DFT results

Crystal & System & Functional & Remark & Result \\
\hline
bare Ru(0001) & reaction HfCp(NMe2)3 → Hf(C5H5)(NMe2)2* + NMe2* (HfCp(NMe2)3 = (cyclopentadienyl)tris(dimethylamido)hafnium) at a full inhibitor layer of (dimethylamino)dimethyl(octyl)silane (bound by SiMe2(nOct)(NMe2) → SiC12H28N* + ½ H2; 1.9 per nm²), less one molecule per cell,, 1.57 nm² cell, gas at 10 Pa & transition-state theory on r2SCAN+rVV10 & not checked against measurements; the inhibitors move aside, over an unknown barrier; the product can fall back, so it assumes a further step that takes 1 s; the reference layer relaxed to a lower form; with estimated vibrations & base-10 logarithm of the per-site net rate in s⁻¹ at 150 °C, assuming no competing reactions -18.3; base-10 logarithm of the per-site net rate in s⁻¹ at 250 °C, assuming no competing reactions -18.0; base-10 logarithm of the per-site net rate in s⁻¹ at 350 °C, assuming no competing reactions -18.4 \\
hydroxylated wurtzite ZnO(0001) (5.6 bridging OH/nm²) & reaction MoO2Cl2 → MoO2Cl* + Cl* at a full inhibitor layer of (dimethylamino)trimethylsilane (bound by SiMe3(NMe2) + H* → SiC3H9* + C2H7N; 2.8 per nm²), in-plane cell area 1.44 nm², pressure of the gas 10 Pa & transition-state theory on optB88-vdW//r2SCAN+rVV10 & not checked against measurements; a product has no bond to the surface, and might desorb; a surface atom is drawn up, over an unknown barrier; from a constrained structure, not a true saddle; the polar slab has an unscreened field; the product can fall back, so it assumes a further step that takes 1 s; the top may be a constrained point on the way into the layer; with estimated vibrations & base-10 logarithm of the per-site net rate in s⁻¹ at 250 °C, assuming no competing reactions -8.5; base-10 logarithm of the per-site net rate in s⁻¹ at 400 °C, assuming no competing reactions -9.7; base-10 logarithm of the per-site net rate in s⁻¹ at 550 °C, assuming no competing reactions -10.4 \\